crystal & symmetry & system & functional & remark & net magnetic moment μ [μ_B/atom] \\
\hline
AgCrSeTe & R3m & - & DFT (PBEsol) & - & 0.75 \\
Ba2RuSnO6 & P4/mmm & +1% strain applied along the [100] axis & DFT (PBE) & - & 0.22 \\
MoSbF & P-6m2 & same cell size and shape as MoAsF & MS2 & - & 0.05 \\
K2Co2F7 & C2 & - & r2SCAN meta-GGA & - & 0.29 \\
Fe2Sb3O7 & Cmc21 & - & PBE+U & - & 0.00 \\
Fe2Co2PdNi3 & Pmm2 & - & r2SCAN meta-GGA & - & 1.50 \\
CoCu & R-3m & - & optB88-vdW & - & 0.78 \\
Cd2MoSiO6 & Fm-3m & - & r2SCAN meta-GGA & - & 0.18 \\
Nd2GaScO6 & P4/mmm & under an applied pressure of 10 GPa & DFT-LDA & - & 0.60 \\
NiAu & R-3m & (0001) plane strained biaxially by -3%, remaining dimensions unchanged & DFT (PBE) & - & 0.19 \\
Co4Mn3Al & Im-3m & - & optB88-vdW & - & 1.51 \\
LuCrO3 (lutetium chromite) & Pnma & - & DFT (PBEsol) & not the ground state & 0.60 \\
GdOs2Si2 & I4/mmm & - & PBEsol+U & - & 1.44 \\
V3InN4 & Pm-3m & - & DFT-LDA & not the ground state & 0.00 \\
LiBiCrO4 & P4_322 & - & r2SCAN meta-GGA & - & 0.29 \\
Ag6CuVF12 & R-3 & - & r2SCAN meta-GGA & - & 0.00 \\
GdMoO4Br & P-1 & - & PBE+U & - & 1.00 \\
CoAg & R-3m & under an applied pressure of 9 GPa & DFT (PBEsol) & - & 0.85 \\
MnCo3Pt2Pd2 & Pmmm & - & DFT (PBEsol) & - & 1.10 \\
Ce2SbO2 & I4/mmm & same cell size and shape as Ce2BiO2 & DFT (PBEsol) & - & 0.20 \\
Sc2CoSiN4 & P-6m2 & - & DFT (PBE) & - & 0.14 \\
MnPd3Ge2 & Pnma & - & DFT (PBE) & - & 0.00 \\
RuAg2 & Fm-3m & - & DFT (PBEsol) & - & 0.62 \\
O3-type NaVS2 & - & - & DFT-LDA & not the ground state & 0.49 \\
Cs2MnSe2O6 & R-3m & - & PBE+U & - & 0.00 \\
Co7Pd3 & P3m1 & +1% strain applied along the [1-100] axis & DFT (PBEsol) & - & 1.32 \\
L10 MnGa & P4/mmm & under an applied pressure of 3 GPa & DFT (PBEsol) & - & 1.21 \\
CsNiZn3F9 & P-6c2 & - & PBE+U & - & 0.14 \\
Mn3Sn & P6_3/mmc & alternating spin-up and spin-down (0001) planes & AM05 & - & 0.00 \\
Fe2CoPt & Pmmm & - & DFT (PBEsol) & - & 1.80 \\
ordered MnSe0.5Te0.5 & R-3m & - & DFT (PBE) & - & 0.00 \\
NiBr2 (nickel(II) bromide) & R-3m & - & LDA+U & - & 0.67 \\